diamond cubic Si [Fd-3m], Se on Si's site next to a vacancy of Si, charge -1, spin 1/2, about Cs symmetry; r2SCAN on HSE06 geometries (remark: sensitive to the k-mesh); N↑ − N↓ summed over all Se atoms 0.01 electrons; N↑ − N↓ summed over all Si atoms 0.99 electrons